First-principles data

Crystal	Space group	Case	Method	Remark	Zero-phonon line for hole capture in charge state -1 [eV]	Reorganization energy for hole capture by the q = -1 defect [eV]	Mean energy of the phonons coupled to hole capture by a centre of charge -1 [meV]	Huang–Rhys factor (lower bound) for hole capture in the -1 charge state	ΔE_b (classical, nonradiative hole capture, q = -1) [eV]	Luminescence band maximum for radiative capture of a hole by the defect with charge -1 [eV]
Al7BN8	Cm	Fe on Al's site, an ordered alloy, on the 4b site with 4 N neighbours at a mean 1.90 Å	HSE06	this method missed its lab check on levels	2.92	0.69	89	7.7	1.81	2.23